vdW-DF-cx run on Mg3IrAu2 (space group P4/mmm, #123) finished: frequency of the lowest Γ-point optical mode (negative values denote imaginary frequencies) = 70.56 cm⁻¹